Simulation summary

heavily Mn-doped 4H-SiC (P6_3mc) with 6.25% substitution on the Si sublattice (3.0×10²¹ cm⁻³), periodic array of neutral dopants, site beside 4 C (quasi-cubic), at the undoped r2SCAN lattice, site symmetry 3m, no spin-orbit coupling; DFT (r2SCAN) (remark: not checked against measurements; another form is close in energy, and other methods may prefer it); calculated mean energy of the lowest majority-spin Mn d level in the gap (above the valence band edge): 1.32 eV; calculated bottom of the lowest majority-spin Mn d level in the gap (above the valence band edge): 0.55 eV; calculated top of the lowest majority-spin Mn d level in the gap (above the valence band edge): 2.14 eV; filling of the lowest majority-spin Mn d level in the gap: 54 %; share on Mn of the lowest majority-spin Mn d level in the gap: 54 %